Crystal, Symmetry, Case, measured, Theory, Remark, Result
ordered Mg₀.₅Zn₀.₅O, Pmmn, -2% (010) biaxial strain, -, PBEsol, -, lattice parameter a 2.948 Å; unit cell dimension b 4.322 Å; lattice parameter c 5.867 Å; volumetric mass density 5.405 g/cc; mean nearest-neighbor separation 2.069 Å; minimum distance from Zn to its nearest neighbors 2.099 Å
rock-salt ScN, -, under an applied pressure of 15 GPa, -, PBEsol, -, mean density of states in a window of roughly ±0.2 eV centred on EF 0.037 states/eV per atom
NaCl-type InSe, -, -, "bulk modulus 51.2 GPa (rock-salt, high-pressure phase, equation of state extrapolated to zero pressure, powder XRD)", rev-vdW-DF2, -, bulk modulus K 52 GPa
TaNb₂CN₂, P6̄m2, -, -, PBEsol, doubtful, intraband plasma frequency ωp (E ∥ c) 1.845 eV
GaLuO₃, P6₃/mmc, -, -, HSE06, -, theoretical band-gap energy 2.70 eV
In₃P₂As, Imm2, -, -, LDA, -, theoretical direct band gap 0.256 eV
InBSb₂, R3m, -, -, PBEsol, -, mean density of states in a window of roughly ±0.2 eV centred on EF 0.221 states/eV per atom
NaAuS₂, I4₁/amd, -, -, PET-MAD-S 1.6 (machine-learned potential), -, arithmetic mean of the Voigt and Reuss shear moduli 21.15 GPa; Young's modulus E in the Hill approximation 55.29 GPa; VRH Poisson's ratio 0.307; polycrystalline longitudinal elastic wave velocity vl 3.560 km/s; transverse wave speed cT in a polycrystalline solid 1.878 km/s; Debye characteristic temperature from elastic data 231.6 K
MoNbTe₄, -, "freestanding sheet, using the MoReTe₄ cell parameters", -, r²SCAN, -, mean density of states in a window of roughly ±0.2 eV centred on EF 0.727 states/eV per atom
TiReSe₃Te, P3m1, under an applied pressure of 6 GPa, -, rev-vdW-DF2, -, average volume per atom 20.2 Å^3/atom
Ta₂CrC₂, R3̄m, "spin-polarized, FM", -, PBEsol, -, mean density of states in a window of roughly ±0.4 eV centred on EF 0.581 states/eV per atom; spin polarization around the Fermi energy 52.63 %; maximum atom-resolved spin moment 1.431 Bohr magnetons
NbTi₃Si₄, Pmmm, +0.5% (001) biaxial strain, -, PBEsol, -, mean density of states in a window of roughly ±0.2 eV centred on EF 0.599 states/eV per atom; strain energy Es 0.337 meV atom⁻¹; average in-plane stress (tensile positive) 0.771 GPa